DFT results

| Crystal | Space group | Case | Theory | Remark | Electron affinity (EA) [eV] | experiment |
|---|---|---|---|---|---|---|
| A-type Y2O3 | - | (11-20) slab, 5.5 Å thick film | LDA | - | 1.92 | Y2O3 (Ia-3): electron affinity 1.84 eV |
| rhombohedral GeBiSbTe4 | No. 160 | 2D sheet, 1-layer-thick film | rev-vdW-DF2 | doubtful | 4.99 | - |
| trigonal Li3LaPSb | No. 156 | (11-20) slab, 8.9 Å thick film | HSE | - | 2.79 | - |
| trigonal Mg3Cd3S3Te2Se | No. 157 | (10-10) slab, 13.0 Å thick film | GGA-PBE | - | 4.18 | - |
| monoclinic ordered Ga0.75Al0.25Sb | No. 8 | (010) slab, 4.3 Å thick film | GGA-PBEsol | - | 3.89 | - |
| ZnGa2S4 | I-42m | (101) surface, 4.7 Å film | HSE06@PBE | - | 3.76 | - |
| trirutile-type MgBi2O6 | - | (100) slab, 4.9 Å thick film | GGA-PBEsol | - | 6.98 | - |
| tetragonal KAlTe2 | No. 140 | (101) slab, 5.3 Å thick film | GGA-PBEsol | - | 2.31 | - |
| orthorhombic MgSn3O4 | No. 38 | 2D sheet, 2L | HSE06@PBE | doubtful | 3.41 | - |
| 15R-ZnS | R3m | (11-20) surface, 7.7 Å film | GGA-PBE | - | 3.62 | ZnS (phase not stated): electron affinity 3.8 eV |
| rhombohedral InGaZnO4 | No. 160 | (11-20) slab, 4.9 Å thick film | LDA | - | 4.91 | - |
| ordered GeS1.5Se0.5 | - | Te-for-S substitution (Te_{S}) (site 2 of 3) in a sheet, 1 of 18 replaced | HSE | doubtful | 5.61 | - |
| orthorhombic Sn5ZnO6 | No. 25 | 2D sheet, 2L | PBE+D3(BJ) | doubtful | 2.96 | - |
| rhombohedral ScCdInO4 | No. 160 | (11-20) slab, 5.1 Å thick film | r²SCAN | - | 3.73 | - |
| chalcopyrite CuInSe2 | - | (110) slab, 4.1 Å thick film | GGA-PBEsol | - | 4.04 | CuInSe2 (chalcopyrite, I-42d): electron affinity 4.7 eV |
| orthorhombic ordered Mg0.25Zn0.75O | No. 38 | (010) slab, 7.9 Å thick film | GGA-PBE | - | 5.78 | - |